Calculations on a surface O atom (bonded to H and Si, and to Ta of the adsorbate; 3.3 Å below the adsorbate-free surface's top heavy atom) beside intact adsorbed TaCl5 on α-cristobalite SiO2(101) slab terminated by 2.4 Me3SiO and 2.4 OH groups per nm² of surface (0.61 nm⁻² coverage) with HSE06 ΔSCF on r2SCAN+rVV10 geometries (remark: its lab check passed, but had no case like this; one of several forms of this termination) yield a core-level O 1s binding energy (from the vacuum level of the adsorbate-free surface, calibrated to one measured line) of 538.82 eV and a core-level O 1s binding-energy shift (relative to the substrate's own line) of 1.59 eV.